DFT results

GGA-PBE run on zinc-blende AlP (110) surface [F-43m], 7.8 Å film finished: E_vac − E_CBM = 4.3 eV